PBEsol+SOC run on tetragonal GdSc4 [I4/mmm] (remark: not the ground state) finished: theoretical band gap = 0.00 eV
DFT-HSE06 run on tetragonal FrTl2NbSe4 [I-42m] finished: theoretical band gap = 2.90 eV